According to DFT-r2SCAN, B substituting for C at the 90° C-core basal Shockley partial in hexagonal silicon carbide in #186 (4H polytype, Burgers vector 1/3⟨1-100⟩, line along ⟨11-20⟩, glide plane (0001), core structure: glide set, with the double-period reconstruction, one defect per 12.3 Å of line) (remark: this method missed its lab check in Si) has an Eb to the dislocation (Eb > 0 attractive), EF − E_VBM = 0.48 eV of 1.97 eV and an Eb to the dislocation (Eb > 0 attractive), EF − E_VBM = 2.4 eV of 1.29 eV.
At the DFT-r2SCAN level, Be on Ga's site at the Ga core of the 90° Shockley partial in GaAs in F-43m (Burgers vector 1/6⟨112⟩, line along ⟨110⟩, glide plane (111), core structure: glide set, with the double-period reconstruction, one defect per 16.0 Å of line) (remark: this method missed its lab check in Si; includes the potential of a charged line, which depends on the cell) shows an Eb to the dislocation (Eb > 0 attractive), EF − E_VBM = 0.21 eV of 0.64 eV and an Eb to the dislocation (Eb > 0 attractive), EF − E_VBM = 0.82 eV of -0.23 eV.
According to dielectric-dependent r2SCAN hybrid on r2SCAN geometries, undissociated screw dislocation with interstitial B at its core, in cubic silicon in #227 (Burgers vector 1/2⟨110⟩, line along ⟨110⟩, core structure: glide set, reconstructed with a double period, one defect per 15.4 Å of line) (remark: the same calculation in r2SCAN missed its lab check) has a segregation energy from the bulk (charge state +1) to the dislocation core (charge state -1), Fermi level at mid-gap, sign chosen so that positive means attraction of 2.32 eV.